When orthorhombic AlZn2LiO4 [Pmn21] is calculated with r2SCAN+rVV10, the net magnetic moment μ is 0.00 μB per atom.
We ran DFT-r2SCAN on orthorhombic Au3Pt4Pd2 [Immm] and found that its V/N is 15.9 Å3/atom.